Within harmonic transition-state theory on optB88-vdW//rev-vdW-DF2, the reaction Rh(hfac)(CO)2* → Rh(CO)2* + hfac* on Rh(111) precovered with 5.7 NH per nm² (1.57 nm² cell, hfac: hexafluoroacetylacetonate) (remark: the same calculation in rev-vdW-DF2 missed its lab check on clean surfaces' barriers; the barrier may be too high, as the path starts above the reactants' lowest state; may be too fast, as any rise to the separated fragments isn't counted) is found to have a log10 k_fwd (s⁻¹) at 200 °C of -12.5, a log10 k_fwd (s⁻¹) at 300 °C of -8.0, a log10 k_fwd (s⁻¹) at 400 °C of -4.7 and a log10(sr) at 300 °C, with sr the reactive sticking coefficient without blocking by the layer of -1.4.
the reaction C2H6* → C2H5* + H* on Al-terminated NiAl(100) was studied in harmonic transition-state theory on RPBE//rev-vdW-DF2, where its log10 k_fwd (s⁻¹) at 200 °C equals -0.1, its log10 k_fwd (s⁻¹) at 300 °C equals 1.8, its log10 k_fwd (s⁻¹) at 400 °C equals 3.1, its log10 kb (s⁻¹ per site, unit coverages) at 300 °C equals -0.3 and its log10 of the reactive uptake coefficient per gas-surface collision at T = 300 °C equals -12.6.
Within harmonic transition-state theory on optB88-vdW//rev-vdW-DF2, the reaction Ru(acac)2(CO)2* → Ru(CH3C(O)CHC(CH2)O)(acac)(CO)2* + H* on Ru(0001) precovered with 23.9 B per nm² (1.59 nm² cell, acac: acetylacetonate) (remark: the same calculation in rev-vdW-DF2 missed its lab check on clean surfaces' barriers; the surface itself rearranges; the search may have missed a lower arrangement of the layer; may be too fast, as any rise to the separated fragments isn't counted) is found to have a log10 k_fwd (s⁻¹) at 200 °C of -0.3, a log10 k_fwd (s⁻¹) at 300 °C of 1.9, a log10 k_fwd (s⁻¹) at 400 °C of 3.5 and a log10 of the reactive uptake coefficient per gas-surface collision at T = 300 °C of -1.4.
the reaction MoH2(EtCp)2* → MoH2(cyclo[C(CH2CH2)CHCHCHCH])(EtCp)* + H* on Mo(110) precovered with 9.1 NH per nm² (supercell area of 1.75 nm²) was studied in harmonic transition-state theory on RPBE//rev-vdW-DF2 (remark: the layer rearranges into a higher form than its reference, and a lower one may exist; an adsorbate's ring lies on the surface, and has nearly left its metal; the layer has a lower arrangement that the search missed; the program warned about an electronic state; may be too fast, as any rise to the separated fragments isn't counted; the reactant is unbound in this method, so this means little), where its log10 k_fwd (s⁻¹) at 200 °C equals -3.3, its log10 k_fwd (s⁻¹) at 300 °C equals -0.7 and its log10 k_fwd (s⁻¹) at 400 °C equals 1.2.
Within harmonic transition-state theory on optB88-vdW//rev-vdW-DF2, the reaction AlHCl* → AlH* + Cl* on Al/Cu-terminated η2-CuAl(001) (axes b < c < a) (remark: the same calculation in rev-vdW-DF2 missed its lab check on barriers; the saddle has no imaginary mode on a rigid slab) is found to have a log10 k_fwd (s⁻¹) at 200 °C of 9.0, a log10 k_fwd (s⁻¹) at 300 °C of 9.5, a log10 k_fwd (s⁻¹) at 400 °C of 9.9 and a log10 kb (s⁻¹ per site, unit coverages) at 300 °C of 8.4.
Within harmonic transition-state theory on RPBE//rev-vdW-DF2, the reaction Ir(MeCp)(chd)* → Ir(chd)* + (MeCp)* on Ir(111) precovered with 5.6 NH per nm² (1.61 nm² cell, chd: 1,3-cyclohexadiene) (remark: the layer has a lower arrangement that the search missed; the search may have missed a lower arrangement of the layer; DFT didn't follow the whole path; may be too fast, as any rise to the separated fragments isn't counted; the reactant is unbound in this method, so this means little) is found to have a log10 k_fwd (s⁻¹) at 200 °C of -9.4, a log10 k_fwd (s⁻¹) at 300 °C of -5.3 and a log10 k_fwd (s⁻¹) at 400 °C of -2.5.
Within harmonic transition-state theory on r2SCAN+rVV10//rev-vdW-DF2, the reaction Ti(CH2)Cl3* → TiCl3* + CH2* on Si/Ti-terminated C54-TiSi2(131) (axes a < b < c) (remark: the same calculation in rev-vdW-DF2 missed its lab check on barriers) is found to have a log10 k_fwd (s⁻¹) at 200 °C of 5.9, a log10 k_fwd (s⁻¹) at 300 °C of 7.1, a log10 k_fwd (s⁻¹) at 400 °C of 7.9 and a log10 kb (s⁻¹ per site, unit coverages) at 300 °C of 1.0.
Al(CH3)2Cl(a) → Al(CH3)Cl(a) + CH3(a) on Al-terminated RuAl(100) with 1.9 adsorbed PF3 per nm² (supercell area of 1.07 nm²) was studied in harmonic transition-state theory on optB88-vdW//rev-vdW-DF2 (remark: the same calculation in rev-vdW-DF2 missed its lab check on clean surfaces' barriers; an adsorbed state may be short-lived; the surface itself rearranges; may be too fast, as any rise to the separated fragments isn't counted), where its log10 k_fwd (s⁻¹) at 200 °C equals 6.4, its log10 k_fwd (s⁻¹) at 300 °C equals 7.7 and its log10 k_fwd (s⁻¹) at 400 °C equals 8.6.
Within harmonic transition-state theory on RPBE//rev-vdW-DF2, CF2C(O)CHC(CF)O* → CC(O)CHC(CF2)O* + F* on Al/Cu-terminated θ-CuAl2(101) is found to have a log10 k_fwd (s⁻¹) at 200 °C of 10.0, a log10 k_fwd (s⁻¹) at 300 °C of 10.5, a log10 k_fwd (s⁻¹) at 400 °C of 10.8 and a log10 kb (s⁻¹ per site, unit coverages) at 300 °C of -8.3.
CH3NH2* → CH2NH2* + H* on the Mo/Si-terminated (110) surface of tetragonal MoSi2 was studied in harmonic transition-state theory on optB88-vdW//rev-vdW-DF2 (remark: the same calculation in rev-vdW-DF2 missed its lab check on barriers), where its log10 k_fwd (s⁻¹) at 200 °C equals -2.8, its log10 k_fwd (s⁻¹) at 300 °C equals -0.2, its log10 k_fwd (s⁻¹) at 400 °C equals 1.6, its log10 kb (s⁻¹ per site, unit coverages) at 300 °C equals 3.0 and its log10 of the reactive uptake coefficient per gas-surface collision at T = 300 °C equals -5.5.